Formula & Symmetry & Case & Functional & Result \\
\hline
CoFBr & P21/m & on the lattice of CoFCl & rVV10 & largest spin moment on one atom 2.504 μB \\
tetragonal HfPt$_8$ & I4/mmm & - & HISS & calculated band gap 0.00 eV \\
trigonal Al$_6$AsN$_5$ & P31m & - & r²SCAN & energy of formation -1.29 eV per atom \\
monoclinic Mg$_4$InGaAs$_2$N$_8$ & Pm & fixed Mg$_4$InGaSb$_2$N$_8$ cell & DD-RSH-CAM & calculated smallest direct gap 3.283 eV \\